Formula & Symmetry & Theory & Result \\
\hline
Sc$_{2}$Ga & P6$_{3}$/mmc, no. 194 & r2SCAN & site moments (Ga) -0.06 μB \\
InCrF$_{4}$ & C2/m, no. 12 & r2SCAN+U+rVV10 & energy above hull 49 meV/atom; density 4.20 g/cm³ \\